Cu2Al3 in #164, freestanding [2-1-10]-oriented nanowire, 0.56 nm in diameter,, 7 atoms per repeat, as Al4Cu3 by r²SCAN → proportion of bulk bonds up to 3 Å long missing from the unrelaxed as-cut structure 39 %, fraction of undercoordinated atoms in the ideal bulk-cut structure 100 %
AuAl2 in Fm-3m, free-standing 1.17 nm diameter [100] nanowire, 36 atoms per repeat, as Al24Au12 by r²SCAN → proportion of bulk bonds up to 3.12 Å long missing from the unrelaxed as-cut structure 21 %, fraction of undercoordinated atoms in the ideal bulk-cut structure 64 %